CCSD(T)//PBE0-D3(BJ) gives the gas-phase reaction Pt(MeCp)(CH3)3 → Pt(CH3)2 + cyclo[C(CH3)CH(CH3)CHCHCH] (remark: the same calculation in ωB97M-V missed its lab check on main-group barriers) a transition-state enthalpy relative to reactants at 298 K, one step of 189.1 kJ mol⁻¹.
ωB97M-V//ωB97X-D3(BJ) gives the gas-phase silylation SiH2Cl2 + SiH2Cl2 → SiH2ClSiHCl2 + HCl (remark: not checked against measurements) a 298 K activation enthalpy for the singlet channel measured from the separated-reactant asymptote of 249.7 kJ mol⁻¹.
ωB97M-V//PBE0-D3(BJ) gives the gas-phase reaction Si(NMe2)4 + HF → SiF(NMe2)3 + HNMe2 (remark: not checked against measurements; the barrier from the reactants' complex may be much higher) a one-step activation enthalpy at 298 K relative to the separated reactants of 29.3 kJ mol⁻¹, a one-step Gibbs free energy barrier at 298 K and 1 bar relative to the separated reactants of 75 kJ mol⁻¹, a one-step Gibbs free energy barrier at 500 K and 1 bar relative to the separated reactants of 105 kJ mol⁻¹ and a one-step Gibbs free energy barrier at 700 K and 1 bar relative to the separated reactants of 136 kJ mol⁻¹.
ωB97M-V//ωB97X-D3(BJ) predicts that the gas-phase ligand exchange BBr3 + SiH2Cl2 → BBr2Cl + SiH2BrCl (remark: not checked against measurements) has a 298 K activation enthalpy for the singlet channel measured from the separated-reactant asymptote of 104.5 kJ mol⁻¹.
CCSD(T)//PBE0-D3(BJ) gives the gas-phase reaction BH2OH → BHO + H2 (remark: the same calculation in ωB97M-V missed its lab check on main-group barriers) a transition-state enthalpy relative to reactants at 298 K, one step of 236.5 kJ mol⁻¹.
PBE0-D3(BJ)//ωB97X-D3(BJ) predicts that the metathesis reaction PtCl2(CO)2 + SiH2Cl2 → PtHCl(CO)2 + SiHCl3 in the gas phase (remark: not checked against measurements) has a 298 K activation enthalpy for the singlet channel measured from the separated-reactant asymptote of 93.5 kJ mol⁻¹.
ωB97M-V//PBE0-D3(BJ) predicts that the gas-phase reaction Sn(iPr)(NMe2)3 + NH3 → Sn(iPr)(NH2)(NMe2)2 + HNMe2 (remark: not checked against measurements; the barrier from the reactants' complex may be much higher) has a one-step activation enthalpy at 298 K relative to the separated reactants of 48.0 kJ mol⁻¹, a one-step Gibbs free energy barrier at 298 K and 1 bar relative to the separated reactants of 97 kJ mol⁻¹, a one-step Gibbs free energy barrier at 500 K and 1 bar relative to the separated reactants of 128 kJ mol⁻¹ and a one-step Gibbs free energy barrier at 700 K and 1 bar relative to the separated reactants of 158 kJ mol⁻¹.
ωB97M(2)//PBE0-D3(BJ) gives the gas-phase reaction RuBr3 + NH3 → RuBr2(NH2) + HBr (remark: not checked against measurements; the products need a change of spin; the barrier from the reactants' complex may be much higher) a one-step activation enthalpy at 298 K relative to the separated reactants of 56.3 kJ mol⁻¹.